formula	space group	system	measured	method	remark	result
Fe4N3	I4/mmm	spins alternating (100) planes	-	GGA-PBEsol	-	net moment 0.00 μB per atom
SnPtS2Te2	Imm2	+2% uniaxial strain along [010], other dimensions held	-	WC	-	density of states within about 0.4 eV of the Fermi level 0.249 states/eV per atom
Na2MgZrSeS3	Pm, #6	-	-	GGA-PBEsol	-	mean distance from the Na site to its 6 nearest neighbours 2.877 Å
LaPt	P63/mmc	-	-	MACE-MPA-0 (machine-learned potential)	-	volume 27.2 Å³ per atom
CrCo	Pm-3m	on the lattice of CrAl	-	GGA-PBEsol	-	bulk modulus 40 GPa
TaTi2Se6	C2/m, #12	at the lattice parameters of TaSn2Se6	-	MVS	-	net moment 0.09 μB per atom
Ag2UO4	I4/mmm, #139	-	-	rVV10+U	-	mean electron mass 0.45 electron masses
Ag6CdGa	P4/mmm	on the lattice of Ag6ZnGa	-	PET-MAD-S 1.6 (machine-learned potential)	-	bulk modulus 95 GPa
Ca2Cr2O5	P4/mmm, #123	-	-	HSE	not the ground state	largest spin moment on one atom 2.453 μB
NaVF3	Imma, #74	-	-	N12	-	net moment 0.60 μB per atom
ZrAl3-type Pd3In	I4/mmm, #139	biaxially strained by +0.5% in the (001) plane	-	GGA-PBEsol	doubtful: the average over energy may be far from the value at the Fermi level itself, and can even change the other way	density of states within about 0.2 eV of the Fermi level 0.498 states/eV per atom
Re3Pt	Pm-3m, #221	-	-	GGA-PBEsol	-	density of states within about 0.2 eV of the Fermi level 0.869 states/eV per atom; mean Fermi velocity 4.747 10⁵ m/s
LiGeBiTe3	P3m1, #156	-	-	DFT-LDA	-	hole mass (harmonic mean over directions) 0.264 m_e; shear modulus (Hill average) 24.33 GPa; Young's modulus (Hill average) 60.94 GPa; elastic constant C11 80.27 GPa; elastic constant C12 22.51 GPa
CsMgBiCl6	P312, #149	at a pressure of 3 GPa	-	LAK	-	calculated smallest direct gap 4.520 eV
Ba3In2As2P2	Cm, #8	biaxially strained by -1.5% in the (001) plane	-	GGA-PBEsol	-	energy relative to the unstrained cell 3.505 meV/atom; mean in-plane stress, positive in tension -1.232 GPa
CO2	P42/mnm, #136	-	CO2 (solid, Pa-3): density = 1522 kg/m³ (213 K)	HSE06+D3	-	lattice constant c 4.817 Å; density 1.607 g/cm³; mean distance to the nearest neighbour 1.162 Å; shortest distance from C to its first shell of neighbours 1.162 Å; longest distance from C to its first shell of neighbours 1.162 Å